Formula  Space group  System  Functional  Computed band gap [eV]  measured
Sc₄Ni₄Ga₃Si  P2/m  -  r2SCAN+rVV10  0.0  -
Sr₂Pb  Pnma  -  r2SCAN  0.4  -
Mg₂GeSnN₄  I4̄  -  N12-SX  3.2  -
BaCu₂O₂  I4₁/amd  -  HSE03  2.4  -
YIr₃  C2/m  (100) surface, t_film = 4.3 Å  r2SCAN+rVV10  0.0  bulk YIr3 (R-3m): band gap = 0 eV (a metal, no gap)
MnFeSi₂  P2₁  (100) surface, t_film = 13.3 Å  HSE06  0.0  -
Ba₃NF₃  P2₁/m  (010) surface, t_film = 8.0 Å  HSE06  1.6  -
Ba₂Ag₂S₂Se  C2/m  (001) surface, t_film = 17.8 Å  HSE06  2.1  -